DFT results

crystal	symmetry	system	functional	remark	energy per atom referenced to the P4̄2m atomic arrangement [meV/atom]
SnGeSi6	Cm	Cm order with 50% unlike pairs	optB86b-vdW	doubtful: it includes the strain energy of another functional's geometry	-3.635